Computed values

At the LDA (SIESTA, on a learned potential's structure, single-ζ) level, a Σ11(332) grain boundary in Mo with C in hole 3 and C for its roomy atom and O for its tight atom shows a specific resistance of 1.506 fΩ m².
At the HSE06 (VASP, on relaxed structures, arrangements: 3, test path: True) level, the S diffusion step along Si³⁺-O-Si⁴⁺ linkage no. 12 (θ(Si-O-Si) = 136°) at the -0.1%-strained (110) Si/SiO₂ interface (model C) shows a migration barrier of 0.88 eV.
At the r²SCAN (our DFT code, on a learned potential's structure) level, the Σ17(334) Mo GB with S_Mo at the loose site and C_Mo at the tight site shows a specific resistance of 1.131 fΩ m².
At the HSE06 (our DFT code, free layers: 2, k points: 18, layers: 4) level, O/Mo(1 ML)/Rh/Ir(111) (ε = +0.8%) shows a O adsorption energy at 1/4 ML of -4.45 eV and a change in work function at 1/4 ML of -0.23 eV.
At the kinetic Monte Carlo on the mean of r²SCAN and BEEF-vdW level, the oxygen left on a one-atom-thick ruthenium overlayer on the (0001) face of rhenium by an exposure of 30 L to O₂ at 400 K (remark: a saddle wasn't confirmed) shows an oxygen coverage of 0.59 ML.
According to the mean of r²SCAN and BEEF-vdW, O₂ on 1 ML Pt/Ir(111) with 3/8 ML coadsorbed oxygen (beside the pair) has a O2 dissociation barrier of 1.08 eV, a O2 dissociative adsorption energy of 0.90 eV and a work function before O2 arrives of 6.23 eV.
According to r²SCAN (our DFT code, on a learned potential's structure, coarse mesh), the Σ3(111) grain boundary of tungsten with solute H in interstice 1 has a segregation energy per defect of -1.03 eV and a boundary energy of 1.74 J/m².
At the MP2 (Psi4, basis: cc-pwCVTZ) level, SiO leaving H3Si-OSiF shows a barrier of 1.801 eV.